SOGGA11 run on As1 Ba1 Ge1 P1 [No. 24] finished: bulk elastic modulus = 41 GPa
PET-MAD-S 1.6 (machine-learned potential) run on Al3 Ti2 Zn1 [No. 65] finished: bulk elastic modulus = 101 GPa